r2SCAN meta-GGA gives filled skutterudite LaCo4P12 a volume per atom of 14.0 A^3/atom.